compound & case & functional & remark & maximum Hirshfeld spin population (α − β) of one monoatomic hydrogen ligand on the central antimony & Hirshfeld spin population of the NHtBu ligand \\
\hline
gaseous SbH2(NHtBu)⁻ & doublet, anion of: (tert-butylamido)dihydridoantimony & ωB97X-D3(BJ) & the ion is at best metastable & 0.09 & 0.28 \\